Q: What does r2SCAN+U+rVV10 give for Br4CoMg (space group C2/m, No. 12)?
A: The electron band mass is 46.00 m0.

Q: What does r2SCAN+U+rVV10 give for Cl6CsFePu (space group C2, No. 5)?
A: The net spin moment is 0.1 μB per atom.

Task: estimate the r2SCAN+rVV10 result for AgCl4F (space group C2/c, No. 15).
Answer: number of electrons in occupied 4d states per Ag atom 9.9, band center ε_4d − E_VBM of occupied Ag states -1.56 eV, number of electrons in occupied 3p states per Cl atom 4.9, band center ε_3p − E_VBM of occupied Cl states -3.30 eV, number of electrons in occupied 2p states per F atom 5.6 and band center ε_2p − E_VBM of occupied F states -3.44 eV

Q: What does HSE give for Br8K4NaRb3 (space group R-3m, No. 166)?
A: The computed VBM–CBM gap is 5.5 eV.

Task: estimate the r²SCAN result for Ru2NbAl (space group Fm-3m).
Answer: interband contribution to ε_2 at 0.5 eV 6.4, interband contribution to ε_2 at 0.75 eV 8.5, interband contribution to ε_2 at 1 eV 11, interband contribution to ε_2 at 1.25 eV 13, interband contribution to ε_2 at 1.5 eV 17 and interband contribution to ε_2 at 2 eV 22

Task: estimate the r2SCAN+SOC result for AgCuI2 (space group Pmn21, No. 31).
Answer: split-off energy Δ_so 0.39 eV, hole-band spin splitting 0.00 meV, coefficient α of the SOC-induced valence-band spin splitting 0.09 eV Å and spin-splitting energy ΔE (CB) 0.00 meV

Q: What does r²SCAN give for V3MoFe2 (space group P4/mmm)?
A: The intraband plasma frequency is 5.13 eV, the root-mean-square Fermi velocity is 4.26 ×10⁵ m/s, the ρ·λ is 8.52 ×10⁻¹⁶ Ω m², the ω_p,min is 5.12 eV, the Drude plasma energy (maximum over directions) is 5.13 eV and the product of bulk resistivity and mean free path (ρ_0λ) along the optimal axis is 8.36 ×10⁻¹⁶ Ω m².

Task: estimate the r2SCAN+rVV10 result for CEr2I2 (space group P-3m1, No. 164) (remark: 4f levels left out).
Answer: E_hull 0.0 meV atom⁻¹, D_calc 7.65 g/cm^3 and ΔH_f (incl. SOC) -1.207 eV/atom

Q: What does r²SCAN give for LaCu2As2O4Te2 (space group C2/m)?
A: The intensity reflection coefficient at 450 nm is 30 %, the intensity reflection coefficient at 550 nm is 32 %, the intensity reflection coefficient at 633 nm is 31 % and the intensity reflection coefficient at 650 nm is 29 %.

Task: estimate the r²SCAN result for Au2Ge2MgSr (space group P-3m1, No. 164).
Answer: formation enthalpy -0.5 eV/atom

Task: estimate the r²SCAN result for Cs4NaNp3O12 (space group Immm).
Answer: Np–O nearest-neighbor distance 1.86 Å, Na–O nearest-neighbor distance 2.54 Å and Cs–O nearest-neighbor distance 3.13 Å

Q: What does r2SCAN+U+rVV10 give for AgBr13Mo6 (space group P-1, No. 2)?
A: The mean Bader atomic volume of silver is 22.6 Å^3, the mean Bader atomic volume of molybdenum is 13.9 Å^3 and the mean Bader atomic volume of bromine is 32.8 Å^3.

Task: estimate the HSE result for RbSrGeCl5 (space group C2/c).
Answer: computed minimum direct band gap 4.91 eV and computed band gap including spin-orbit coupling 4.88 eV

Task: estimate the r²SCAN result for C14 Fe2Mo.
Answer: number of electrons in occupied 4d states per Mo atom 5.4, centroid of the occupied Mo 4d PDOS (E_F = 0) -2.40 eV, number of electrons in occupied 3d states per Fe atom 6.7 and centroid of the occupied Fe 3d PDOS (E_F = 0) -2.79 eV

Q: What does r2SCAN+rVV10 give for acetic acid (C2H4O2) (space group Pna21, No. 33)?
A: The energy offset between the first and second valence bands is 0.00 eV.

Q: What does r²SCAN give for SnNbSe2 (space group P63/mmc)?
A: The DOS(E_F) (with SOC) is 0.30 per eV per atom.

Q: What does r²SCAN give for AuO2Y (space group P63/mmc, No. 194)?
A: The computed VBM–CBM gap is 3.1 eV.

Q: What does r²SCAN give for InRhZn2 (space group I4/mmm, No. 139)?
A: The Rh–In nearest-neighbor distance is 2.71 Å and the shortest Zn–Zn distance is 2.71 Å.

Task: estimate the r²SCAN result for F8PbSrZn2 (space group I-4, No. 82).
Answer: mean Bader atomic volume of strontium 16.0 Å^3, mean Bader atomic volume of lead 19.9 Å^3, mean Bader atomic volume of zinc 10.2 Å^3 and mean Bader atomic volume of fluorine 14.9 Å^3

Q: What does GW (G0W0 from HSE06) give for Ga3InSb4 (space group P-43m, No. 215)?
A: The computed minimum direct band gap is 0.61 eV, the QP renormalization factor Z_VBM is 0.77 and the renormalisation factor Z at the conduction-band minimum is 0.78.
Experiment gives Ga0.75In0.25Sb (alloy, F-43m) a band gap of 0.5 eV (polycrystal, 300 K, electrical and optical).

Q: What does r²SCAN give for Al4Fe3Pt (space group P4/mmm, No. 123)?
A: The G-modulus is 87.5 GPa, the modulus of elasticity is 217 GPa, the Poisson's ratio is 0.24, the D_calc is 7.63 g/cm^3, the bulk modulus (K) is 138 GPa and the universal anisotropic index is 0.82.

Task: estimate the r²SCAN result for Ba2Ag4ZnGa3 (space group P-4m2).
Answer: intraband plasma frequency 4.13 eV, root-mean-square Fermi velocity 4.67 ×10⁵ m/s, ρ·λ 15.6 ×10⁻¹⁶ Ω m², ω_p,min 3.74 eV, Drude plasma energy (maximum over directions) 4.31 eV and product of bulk resistivity and mean free path (ρ_0λ) along the optimal axis 13.6 ×10⁻¹⁶ Ω m²

Task: estimate the r²SCAN result for Pb2Pd3S2 (space group R-3m, No. 166).
Answer: N(E_F) 0.26 per eV per atom

Task: estimate the r²SCAN result for N2Pa2Sb (space group I4/mmm, No. 139).
Answer: formation enthalpy -1.7 eV/atom